Calculated properties

F⁻-induced In–O bond scission in the In2O3 model cluster In(OH)F(H2O)-OIn(OH)2(H2O) in water (with 3 extra explicit water molecules and 1 M etchant, route where the new group first attaches to the metal) was studied in PBE0-D3(BJ)/SMD//B3LYP-D4 (remark: this method missed its lab check; includes the metal's uptake of water; the metal may hold too few waters; forms with a further bridge, which can be much lower, were left out), where its ΔG of the reactant complex vs. separated reactants (25 °C) equals -33.6 kJ mol⁻¹, its G_rel of the 1st TS (forming In–F bond, 25 °C, zero at separated reactants) equals -6.6 kJ mol⁻¹, its ΔG(INT) relative to isolated reactants (bond unbroken, new metal-bound group other than H₂O, T = 25 °C) equals -37.9 kJ mol⁻¹ and its Gibbs free energy of the product complex relative to the separated reactants at 25 °C equals -12.1 kJ mol⁻¹.
Within transition-state theory on ωB97M-V//PBE0-D3(BJ), the gas-phase reaction TaCl5 + H2O → TaCl4(OH) + HCl (remark: not checked against measurements; the barrier from the reactants' complex may be much higher) is found to have a log10(k′/s⁻¹), with k′ the pseudo-first-order rate constant at 100 Pa co-reactant and 200 °C of 2.1, a log10(k′/s⁻¹), with k′ the pseudo-first-order rate constant at 100 Pa co-reactant and 300 °C of 2.3 and a log10(k′/s⁻¹), with k′ the pseudo-first-order rate constant at 100 Pa co-reactant and 400 °C of 2.4.
Within RPBE on rescaled r2SCAN geometries, a single N atom inserted into amorphous W2N (single cell, highest saddle point on the lowest-barrier percolation path, W neighbors at 1.91, 1.92 and 2.00 Å, no ZPE correction) (remark: not checked against measurements; the glass itself settled at a saddle, which makes this unsure; exchange with the host's own atoms wasn't searched, and may be easier; for H in metallic glasses such barriers are mostly above the measured ones; a learned potential made the glass) is found to have a per-atom permeation barrier relative to gaseous N2 of 2.21 eV.
the gas-phase negative-ion formation process SH + e⁻ → H⁻ + S was studied in CCSD(T)//ωB97X-D3(BJ) (remark: not checked against measurements), where its thermochemical threshold Eth(0 K) equals 2.87 eV.
Within ωB97M-V//ωB97X-D3(BJ), the gas-phase dissociative electron attachment e⁻ + GeMe(OMe) → GeMe + OCH3⁻ (remark: not checked against measurements) is found to have a thermochemical threshold Eth(0 K) of 2.35 eV.
Al substituting for Si (Al_Si) in orthorhombic ZrSi2 (zirconium silicide) [Cmcm, No. 63] (Si 4c site with nearest-neighbor Si at 2.39 Å) was studied in r2SCAN + defect scattering theory (remark: not checked against measurements), where its average residual resistivity per at.% over crystal directions, dilute limit equals 3.50 μΩ cm per at.%, its residual resistivity increase per at.% of defects along [100], dilute limit equals 2.89 μΩ cm per at.%, its residual resistivity increase per at.% of defects along [010], dilute limit equals 5.28 μΩ cm per at.% and its c-axis residual resistivity per atomic percent in the dilute limit equals 2.33 μΩ cm per at.%.
Within HSE06, a vacancy of Ge next to a vacancy of Si in zinc-blende SiGe [F-43m] (an ordered alloy, charge -1, spin 1/2, about C1 symmetry, nucleus: Ge with 3 Si at 2.41 to 2.49 Å, 3.61 Å from the atom with the most spin) (remark: the ground state is unsure; sensitive to the k-mesh; rough, as it's sensitive to the k-mesh; the isotropic part lacks core polarization) is found to have a ⁷³Ge Fermi contact hyperfine interaction of -124 MHz and an anisotropic ⁷³Ge hyperfine coupling constant b (A∥ = a + 2b) of -6.44 MHz.
A Zn atom (in C2H5Zn; bonded to C, and to Ge of the surface) of reacted ZnEt2 (split into C2H5Zn (on Ge) and C2H5 (on Ge)) on adsorbate-free Ge(100) with buckled Ge-Ge dimers in a p(2×2) arrangement (at a coverage of 0.78/nm²) was studied in r2SCAN ΔSCF on r2SCAN+rVV10 geometries (remark: not checked against measurements; other products may be lower), where its core-level Zn 2p3/2 binding-energy shift (relative to Zn bonded to 2 C in gaseous ZnEt2) equals -1.51 eV, its initial-state part of the Zn 2p3/2 shift (relative to Zn bonded to 2 C in gaseous ZnEt2) equals 0.73 eV and its final-state (screening) part of the Zn 2p3/2 shift (relative to Zn bonded to 2 C in gaseous ZnEt2) equals -2.24 eV.